r²SCAN run on Ag2 Cl4 Zn1 (I-42m) finished: calculated lowest direct bandgap = 2.824 eV